Calculated properties

| formula | symmetry | system | theory | remark | result |
|---|---|---|---|---|---|
| Cs2NaFeCl6 | I4/mmm, #139 | sulfur dopant on a chlorine site (SCl), 1 in 18 | PBEsol | - | net spin magnetization integrated over the cell 14 μB; largest atomic spin magnetic moment 3.893 μB |
| Mn4GaC2As | P-6m2 | - | r2SCAN | doubtful: it includes the strain energy of another functional's geometry | heat of formation -0.09 eV atom⁻¹ |
| TaFeGe | Pnma, #62 | - | MACE-MPA-0 (machine-learned potential) | - | atomic volume 14.3 Å3/atom |
| ZnAl2SnN4 | Pm, #6 | - | revM11 | - | calculated width of the largest electronic gap close to EF 7.761 eV; calculated energy of the lowest unoccupied state relative to the highest occupied state 7.761 eV |